DFT results

amorphous In-Ga oxide (In:Ga = 2:1), O atom (of a hydroxyl; neighbours In at 2.10 Å (which has 6 O), In at 2.12 Å (6 O); H at 0.982 Å; 0.98 Å from the defect) at interstitial H (charge +1; as a hydroxyl; nearest metals In at 2.5 Å, In at 2.5 Å, In at 2.6 Å, In at 2.9 Å and Ga at 3.0 Å), 1 eV broadening, energy scale calibrated to ZnO's measured peak
functional: r²SCAN with half a core hole
remark: such values missed their lab check; a learned potential made the glass
onset energy of the oxygen K-edge NEXAFS spectrum at the 0.25 Mb level: 533.07 eV
O K-edge absorption centroid position in the 528–548 eV window: 540.10 eV
1st peak energy in O K-XANES (of 4 peaks): 534.5 eV
energy position of oxygen K-edge XANES peak 2 of 4: 539.3 eV
O K-edge absorption peak energy (3rd of 4 peaks): 541.7 eV
E_peak (O K-edge XAS, peak 4 of 4): 546.2 eV

bare β-Ga2O3(010), C atom (in C4H10AlO; bonded to H, O and 2 C) of reacted AlMe2(OiPr) (split into C4H10AlO (on Ga and O) and CH3 (on Ga)), coverage 0.73 per nm²
functional: PBEsol ΔSCF on r²SCAN+rVV10 geometries
remark: not checked against measurements; the surface is metastable, as it has a lower form; other products may be lower
C 1s CLS (zero at C attached to H, O and 2 C in gas-phase Me2AlOiPr): -0.01 eV

Bi_2/θ-TaN(0001):NH (1 ML, on the next N sites), unreacted with the surface
functional: r²SCAN+rVV10
remark: this method missed its lab check; the program warned about an electronic state; the slab's magnetism may be an artefact; an idealized termination
energy change on going from the flat-lying to the heaped or upright form: 0.19 eV

Mo in fcc Ir (at the Σ5 (001) twist GB), substituting for Ir, 2.71 solute atoms per nm²
functional: r2SCAN meta-GGA
min. Mo-Ir interatomic distance, d_min: 2.62 Å
molybdenum solute charge by Bader partitioning: 1.24 e
dilation normal to the GB plane relative to the clean GB: 0.00 Å

Ti36Al24C40 as a non-crystalline solid, melt-quenched
functional: r²SCAN on PBEsol geometries
remark: some light atoms bonded to each other; not fully relaxed; a learned potential made the glass
density of states at the Fermi level: 0.37 states/(eV atom)

non-crystalline InGaZnO4 carrying 6.9 OH per nm² of surface, O atom (in Cl2HHfO; bonded to H and Hf, and to Ga of the surface; donating an H bond to O) of the adsorbed product of the step O-HfCl3* + H2O → O-HfCl2(OH)* + HCl (earlier: HfCl4 binds at O-H and loses Cl as HCl), coverage 0.86 per nm²
functional: HSE06 ΔSCF on r²SCAN+rVV10 geometries
remark: not checked against measurements; one small patch, and a learned potential made the glass; the surface is metastable, as it has a lower form; the product may have lower forms
O 1s binding energy shift relative to O bonded to 2 H in gas-phase H2O: -4.04 eV

F-43m 3C-SiC with Ti impurities filling 6.25% of the Si sites (N_Ti = 3.0×10²¹ cm⁻³), periodic array of neutral dopants, at the undoped r2SCAN lattice, no spin-orbit coupling
functional: LAK on r²SCAN geometries
remark: not checked against measurements
computed band gap E_g of the undoped host: 2.134 eV
computed lowest unoccupied minus highest occupied band energy in the doped supercell over the k-point set: 2.311 eV

clean MgO(100) after replacing O with 2 F at 2.8 nm⁻², recoil ejection of MgF from the surface, kick along the outward normal to the group MgF as a whole with ligands that it shared with its neighbours, which has 3 Mg-F and 1 F-Mg bonds to the surface and whose Mg is outermost, 1.41 nm² cell at 0 K, one trajectory after a recoil of 15.66 eV
functional: r²SCAN molecular dynamics
outward normal displacement Δz of MgF at 55.77 fs: 3.54 Å
outward normal displacement Δz of MgF at 68.11 fs: 4.03 Å
outward normal displacement Δz of MgF at 83.94 fs: 4.55 Å
outward normal displacement Δz of MgF at 100.04 fs: 5.01 Å

TiCl* decomposition into Ti* and Cl* on the Al-terminated (110) surface of Al3Ti precovered with 5.7 Al(CH3) species per nm², 1.4 nm² cell
functional: harmonic transition-state theory on rev-vdW-DF2
remark: this method missed its lab check on clean surfaces' barriers; the layer has a lower arrangement that the search missed; the search may have missed a lower arrangement of the layer; no saddle, and the path may rise further
200 °C forward rate constant, log10(k/s⁻¹): 2.0
300 °C forward rate constant, log10(k/s⁻¹): 3.8
400 °C forward rate constant, log10(k/s⁻¹): 5.1

hydroxylated α-Al2O3(0001), with 15.3 bridging OH per nm², Al atom (in CH3AlClO3; bonded to O and Cl, and to 3 O of the surface) of the adsorbed product of the step O-AlMeCl* + O3 → O-AlCl(OOOMe)* (earlier: AlMe2Cl monomer binds at O-H and loses Me as CH4), coverage 0.73 per nm²
functional: PBEsol ΔSCF on r²SCAN+rVV10 geometries
remark: its lab check passed, but had no case like this; the product may have lower forms
aluminum 2p3/2 core-electron binding energy shift (ΔCEBE) from the same level in the substrate: 0.92 eV

2H-MoS2 (P63/mmc) with Re on 3.12% of the Mo sites (5.8×10²⁰ cm⁻³), bulk layered crystal, periodic array of neutral dopants, at the undoped r2SCAN+rVV10 lattice, no spin-orbit coupling
functional: LAK on r²SCAN+rVV10 geometries
remark: not checked against measurements
spectral weight of the band crossing E_F after unfolding: 81 %
projection of the band onto Re atoms at the Fermi surface: 8.1 %
projection of the pristine host band onto the atom the dopant replaces, at the Fermi surface: 2.3 %

the reaction AlH2(dmap)* → AlH2* + dmap* on Al/Cu-terminated η2-CuAl(001) (axes b < c < a), dmap: 1-dimethylamino-2-propoxide
functional: harmonic transition-state theory on r²SCAN+rVV10//rev-vdW-DF2
remark: the same calculation in rev-vdW-DF2 missed its lab check on barriers
200 °C forward rate constant, log10(k/s⁻¹): -7.8
300 °C forward rate constant, log10(k/s⁻¹): -4.0
400 °C forward rate constant, log10(k/s⁻¹): -1.3
log10 of the site-normalized backward rate constant in s⁻¹ at unit coverages, 300 °C: 2.7
log10 of the reaction probability per incident gas molecule at 300 °C: 0.0

reaction Ni(CH2CHCH2)2* → Ni(CH2CHCH2)* + CH2CHCH2* on Ni-terminated δ-Ni2Si(100) (axes b < a < c) precovered with 2.9 N(CH3)2 per nm², 1.05 nm² cell
functional: optB88-vdW//rev-vdW-DF2
remark: the same calculation in rev-vdW-DF2 missed its lab check on clean surfaces' barriers; the layer rearranges into a higher form than its reference, and a lower one may exist; the clean surface was searched harder than the layer; DFT didn't follow the whole path; it binds differently on the clean surface
change in apparent activation energy relative to the clean surface, both measured from the gas phase: 1.53 eV

hydrogen-terminated Ge(001)-2×1 surface, reaction AsH3(g) + H* → AsH2* + H2(g) (exchange with a surface group; the two bonds swap partners) at a surface Ge atom, 2.56 nm² cell
functional: RPBE//r²SCAN+rVV10
remark: not checked against measurements
precursor-state adsorption energy before reaction (negative = bound): 0.20 eV
reaction energy ΔE, separated reactants → separated products: -0.30 eV
reaction energy from separated reactants to adsorbed products, before desorption: -0.30 eV
desorption energy of the volatile product: -0.01 eV

Cr at the (11-24)[1-100] symmetric tilt grain boundary in hcp Ru, substituting for Ru 2.6 Å from the boundary plane, one solute atom per 0.65 nm²
functional: r2SCAN meta-GGA
remark: this method missed its lab check
solute segregation energy, referenced to a substitutional site in bulk Ru (negative values favour segregation): -0.01 eV

diamond (C), point defect Ag_C, net spin 1 μB at charge +2 and 2 μB at charge +1
functional: DD-r²SCAN
remark: the spin is unsure
configuration coordinate displacement ΔQ for the +2/+1 transition: 1.20 amu^½ Å
maximum atomic displacement between charge states +2 and +1: 0.10 Å

argutite (GeO2), point defect Mo_Ge, charge +1, spin 1/2, about D2h symmetry, nucleus: Ge with 6 O at 1.85 to 1.92 Å, 2.94 Å from the atom with the most spin, mean of 2 alike
functional: HSE06 hybrid DFT
spin density integrated over the atom's Voronoi cell: 0.017 electrons
local s-channel spin population (PAW-sphere projection): 0.013 electrons
local p-channel spin population (PAW-sphere projection): 0.008 electrons
d-orbital spin population in the atom's PAW sphere: 0.001 electrons

Mo(CO)3* → Mo(CO)2* + CO* on Si-terminated Mo5Si3(110)
functional: rev-vdW-DF2
remark: this method puts whole depositions too far uphill
ΔE_r (each adsorbed species calculated separately): -0.09 eV

amorphous multicomponent oxide with In, Ga and Zn cations in a mole ratio of 3:2:1, O atom (bonded to 3 In, 1 Ga and 1 Zn; 2.83 Å from the defect) at an O vacancy (charge +2; the missing O was bonded to 1 In, 1 Ga and 1 Zn; nearest metals In at 2.2 Å, Ga at 2.5 Å, Zn at 2.7 Å, Zn at 2.7 Å and In at 3.5 Å)
functional: LAK on r²SCAN geometries
remark: such values missed their lab check; a learned potential made the glass
¹⁷O NMR quadrupolar coupling parameter C_Q: -3.97 MHz

Mo (space group Im-3m), solute Bi on the (110) surface, unreconstructed, with the step along [1-11], on the vicinal (5 4 -1) surface with terraces 11.5 Å wide, one Bi per 8.1 Å of step, with Bi attached to the step as an adatom
functional: DFT (PBEsol)
remark: converged only to about 0.04 eV
ΔΦ relative to the clean surface: -0.02 eV

amorphous Ga-Zn mixed oxide with a molar Ga-to-Zn ratio of 1:1, O atom (bonded to 2 Ga and 1 Zn; 2.73 Å from the defect) at an O vacancy (charge 0; the missing O was bonded to 2 Ga and 1 Zn; nearest metals Ga at 1.4 Å, Zn at 1.9 Å, Ga at 2.0 Å, Ga at 3.3 Å and Ga at 3.4 Å)
functional: r2SCAN meta-GGA
remark: such values missed their lab check; a learned potential made the glass
¹⁷O NMR quadrupolar coupling parameter C_Q: 4.24 MHz
EFG asymmetry parameter η: 0.28

cubic BAs, Si_As–H_i center, charge 0, Cs symmetry, local vibrational mode: the 4th highest of 9
functional: r2SCAN meta-GGA
isotopic shift Δν in the harmonic approximation (³⁰Si relative to ²⁸Si at the Si atom of the defect): -4.3 cm^-1

Mo2C (space group Pbcn), one F atom captured by the Mo monovacancy
functional: PBEsol on rescaled r²SCAN geometries
remark: not checked against measurements
log10 of the vacancy-to-host-atom ratio at which half of the fluorine is trapped at 100 °C: -33.4
log10 of the vacancy-to-host-atom ratio at which half of the fluorine is trapped at 400 °C: -18.5
log10 of the vacancy-to-host-atom ratio at which half of the fluorine is trapped at 800 °C: -11.6

ZnO, In_Zn–Vac_Zn center, net spin 1 μB at charge 0 and 0 μB at charge -1
functional: DD-r²SCAN + one-dimensional multiphonon theory with HSE06 coupling
remark: the carrier changes its orbital on the way; from an extrapolated curve; near or past the s-wave limit, so it only shows fast capture; depends on where the coupling is taken; such values missed their lab check badly, and real capture can be far faster
direct multiphonon hole capture cross-section at 300 K, charge state -1: 5.5e-14 cm²

GaAs, Si_Ga–Vac_As center, charge +1, spin 1/2, about Cs symmetry, nucleus: As with 4 Ga at 2.45 to 2.46 Å, 6.18 Å from the atom with the most spin, mean of 2 alike
functional: HSE06 hybrid DFT
remark: this charge is never the stable one
C_Q(⁷⁵As): 9.84 MHz
EFG asymmetry parameter η: 0.66
spin density integrated over the atom's Voronoi cell: 0.016 electrons
local s-channel spin population (PAW-sphere projection): 0.001 electrons
local p-channel spin population (PAW-sphere projection): 0.008 electrons

solution-phase Si-Si bond oxidation of Si(SiH3)F2-SiH3 (Si cluster model, oxidizer: H2O2, solvent: water), no further explicit waters, etchant at 1 mol/L, one-step oxidation
functional: LC-ωPBE-D3(BJ)/SMD//B3LYP-D4
remark: this method missed its lab check; the change with temperature is unreliable; a closed shell was kept, though an open one is lower
per-bond log10 TST rate (rate in s⁻¹) for 1 M etchant at T = 80 °C: -12.8

Si, point defect Co_i, charge 0, spin 1/2, about D3d symmetry, nucleus: Si with 4 Si at 2.33 to 2.36 Å, 4.49 Å from the atom with the most spin, mean of 6 alike
functional: r²SCAN on HSE06 geometries
remark: not HSE06's ground state; the isotropic part lacks core polarization
²⁹Si Fermi contact term: -2.70 MHz
²⁹Si anisotropic hyperfine parameter b (with A∥ = a + 2b): -0.53 MHz

CoYGe2 (space group Cmcm)
functional: r²SCAN with spin–orbit coupling
remark: not checked against measurements
EPC constant λ: 0.403
transport electron-phonon coupling constant λ_tr along a: 0.386
transport electron-phonon coupling constant λ_tr along b: 0.410
λ_tr,c: 0.403
Allen-Dynes logarithmic average phonon frequency: 14.8 meV

α-cristobalite SiO2(101) surface with 4.9 single silanol groups per nm², O atom (in C5H12CuNO; bonded to C and Cu; accepting an H bond from O) of the adsorbed product of the step O-H* + Cu(dmap)2 → O-Cu(dmap)* + Hdmap (dmap = 1-dimethylamino-2-propoxo), coverage 0.61 per nm²
functional: r²SCAN on r²SCAN+rVV10 geometries
remark: the product may have lower forms
O Bader charge (ground state): -1.17 e
QTAIM charge of O in the presence of the core hole, including the hole's charge: -0.71 e
increase in the adsorbate's Bader electron population with the core hole (an overestimate of the charge transfer): 0.22

interstitial N2 molecule in 2:1:3 amorphous In-Ga-Zn oxide (ratio In:Ga:Zn), mean over sites beside voids
functional: HISS
remark: a learned potential made the glass; not checked against measurements; a lower hop is often missed; one hop doesn't show how mobile it is
minimum energy barrier for one N2 hop to another site at charge 0: 1.75 eV

SiH3SiH2 on Rh(111) with 9.9 preadsorbed F atoms per nm², 1.01 nm² cell
functional: rev-vdW-DF2
net QTAIM charge on the adsorbate: 1.11 e
adsorption-induced work function change: -1.27 eV
harmonic ν_max of the adsorbate: 2224 cm^-1

amorphous In-Ga mixed oxide with a molar In-to-Ga ratio of 1:5, Ga atom (bonded to 4 O and 1 H; to 5 O without the defect; 1.78 Å from the defect) at an O vacancy holding one H (charge +1; as H on metal; the missing O was bonded to 3 Ga; nearest metals Ga at 1.7 Å, Ga at 2.1 Å, Ga at 2.2 Å, Ga at 3.4 Å and Ga at 3.6 Å)
functional: r2SCAN meta-GGA
remark: such values missed their lab check; a learned potential made the glass; the structure isn't a minimum in HSE06; the sign means little, as η is near 1
⁷¹Ga C_Q: 30.8 MHz
EFG asymmetry parameter η: 0.91